Computed values

r2SCAN+U gives PbMn2SnO8 (space group Cmmm) (at 300 K) a lattice thermal conductivity κL in the a direction of 19 W/m-K, a b-axis lattice thermal conductivity of 13 W/m-K and a phonon thermal conductivity parallel to c of 26 W/m-K.
r2SCAN gives Ti₅Si₄ (space group No. 62) (T = 600 K) (remark: metallic, and in good metals electrons carry most of the heat; the lattice part leaves out scattering by electrons, so may be too high) a lattice thermal conductivity κL of 4.7 W/m-K, a monoisotopic lattice thermal conductivity of 4.8 W/m-K, a lattice thermal conductivity of a polycrystal with 100 nm grains of 3.7 W/m-K, a lattice component of thermal diffusivity of 1.8 mm²/s, a constant-volume volumetric heat capacity ρc_v of 2.64 MJ/(m³ K) and a heat-capacity-weighted relative anharmonic linewidth (% of phonon frequency) of 1.1.
r2SCAN gives YMgInS₄ (space group No. 74) (T = 300 K) a lattice thermal conductivity κL in the a direction of 6.7 W/m-K, a b-axis lattice thermal conductivity of 6.7 W/m-K and a phonon thermal conductivity parallel to c of 6.1 W/m-K.
r2SCAN+rVV10 gives AgAlSiSe₄ (space group No. 82) (T = 600 K) a lattice thermal conductivity κL of 1.1 W/m-K, a monoisotopic lattice thermal conductivity of 1.1 W/m-K, a lattice thermal conductivity of a polycrystal with 100 nm grains of 0.80 W/m-K, a lattice component of thermal diffusivity of 0.63 mm²/s, a constant-volume volumetric heat capacity ρc_v of 1.67 MJ/(m³ K) and a heat-capacity-weighted relative anharmonic linewidth (% of phonon frequency) of 4.6.